DFT results

Formula, Symmetry, Functional, Crystal density [g/cm^3], Energy above the convex hull of competing phases [meV per atom], Cohesive energy E_c [eV atom⁻¹], Density of states at the Fermi level [per eV per atom]
Sr9Bi3N2, P4/mmm, r2SCAN+rVV10, 5.50, 58, 3.42, 0.28